Computed values

compound	symmetry	case	method	result
Mg2AsI	R3m	+3% uniaxial strain along [11-20]	MACE-MPA-0 (machine-learned potential)	lowest q = 0 optical phonon frequency ν<sub>opt</sub> (minus sign if imaginary) 48.68 cm^-1
3R-CaSi<sub>2</sub>	-	biaxially strained by +2.4% in the (0001) plane	PET-OMat-S (machine-learned potential)	lowest q = 0 optical phonon frequency ν<sub>opt</sub> (minus sign if imaginary) 151.0 cm^-1
tetragonal WSi<sub>2</sub>	-	ε = -3.6% along [001], all other strain components zero	PBE	lowest q = 0 optical phonon frequency ν<sub>opt</sub> (minus sign if imaginary) 263.3 cm^-1
magnesium zinc oxide (Mg<sub>2</sub>ZnO<sub>3</sub>)	Immm	-	PBEsol	lowest q = 0 optical phonon frequency ν<sub>opt</sub> (minus sign if imaginary) 158.2 cm^-1; one-third of the trace of the high-frequency dielectric tensor 3.790; n<sub>avg</sub> (long-wavelength limit, mean over directions) 1.947